First-principles data

| compound | space group | system | functional | remark | calculated band gap [eV] |
|---|---|---|---|---|---|
| VMo3Se6Te2 | P3m1 | - | HSE06+D3(BJ) | doubtful | 0.38 |
| SiGe5O12 | #8 | at 6 GPa | evGW0@r²SCAN | - | 7.00 |
| PdPb3P4 | #121 | - | r2SCAN | - | 0.00 |
| Ti2WCo6Ni3 | R3m | - | SCAN | - | 0.00 |
| C3S8 | P-1 | - | HSE06+D3(BJ) | - | 2.25 |
| TiNi4Zn2Ge | #71 | - | HSE06 | - | 0.00 |
| PbSnSb2O8 | C2/m | - | HSE06 | - | 2.55 |
| C6H5NO2 | #2 | at 0.5 GPa | M06-SX | - | 4.83 |